Computed values

Within DFT-PBEsol, YSc2CuAl3Ge2 (space group Amm2) is found to have a mean atomic volume of 17.7 Å³ per atom.
Within DFT-HSE06, Ru6GaGe (space group P-6m2, hexagonal) is found to have a mean atomic volume of 13.5 Å³ per atom.
Al5P3AsSb (space group R3m, rhombohedral) was studied in DFT-HSE06, where its mean atomic volume equals 22.6 Å³ per atom.
Within DFT-r2SCAN, RhPtGe (space group F-43m) is found to have a mean atomic volume of 15.9 Å³ per atom.
Hf2TiRu4Al (space group Pmmm, orthorhombic) was studied in MACE-MPA-0 (machine-learned potential), where its mean atomic volume equals 15.6 Å³ per atom.
Within DFT-r2SCAN, Hf6N5 (space group C2/m) is found to have a mean atomic volume of 12.6 Å³ per atom.
Cs6AgAuO2 (space group P-6m2) was studied in SevenNet-l3i5+D3(BJ) (machine-learned potential), where its mean atomic volume equals 37.2 Å³ per atom.
LaPdGeN (space group P4/nmm, tetragonal) was studied in DFT-PBEsol, where its mean atomic volume equals 17.1 Å³ per atom.
Within PET-OMAD-S (machine-learned potential), LaZrSi (space group P4/nmm, tetragonal) is found to have a mean atomic volume of 24.1 Å³ per atom.
Within DFT-r2SCAN, AgPtCu10 (space group I4/mmm, tetragonal) is found to have a mean atomic volume of 12.3 Å³ per atom.
BaAuZn2Ga (space group Fmm2) was studied in r2SCAN+D4, where its mean atomic volume equals 21.9 Å³ per atom.
Within rVV10, TaSnPtS6 (space group Cm, monoclinic) is found to have a mean atomic volume of 21.7 Å³ per atom.
Y6TaNbO14 (space group C2, monoclinic) was studied in OFR2, where its mean atomic volume equals 13.1 Å³ per atom.
Within MACE-MPA-0 (machine-learned potential), ZrScCo4Al2 (space group P4/mmm) is found to have a mean atomic volume of 13.7 Å³ per atom.
Within SevenNet-0 (machine-learned potential), Nb2Pd2Pt (space group Cmcm) is found to have a mean atomic volume of 16.6 Å³ per atom.
Ta2Mo (space group C2/m) was studied in PET-OMAD-S (machine-learned potential), where its mean atomic volume equals 16.8 Å³ per atom.